{"formula": "polar orthorhombic (Pca2_1) ZrO2, La on 6.25% of cation sites, Y on 6.25% of cation sites, compensating O vacancies on 3.12% of O sites", "case": "stress-free, one quasi-random Zr28La2Y2O62 cell", "xc": "DFT (r2SCAN)", "remark": "the polar phase is strongly distorted; linear only in small fields", "one third of the trace of the static dielectric tensor at fixed strain": 29.7, "static dielectric constant for E ∥ a (long axis), clamped cell": 22.9, "static dielectric tensor component ε_22 at constant strain": 28.7, "clamped static relative permittivity along the polar axis c": 37.4}
{"formula": "rutile-type TiO2 with 1 Zr substituted for Ti per 8 formula units", "case": "(110) film clamped to the lattice of SnO2, space group Cm, the ideal rutile cell's axes a ≤ b, single domain at 0 K and fixed strain", "xc": "r2SCAN+rVV10 with PBEsol's Born charges and ε∞", "remark": "this method missed its lab check; functionals give different space groups; for one orientation of the dopants; the cell is polar, so this may be a frozen ferroelectric's response; undoped rutile TiO2 comes out much too soft", "orientationally averaged static dielectric constant": 106, "static ε_r perpendicular to the film surface": 107, "a-axis static dielectric constant": 82.3, "b-axis static k value": 82.3, "static dielectric tensor component ε_cc": 154}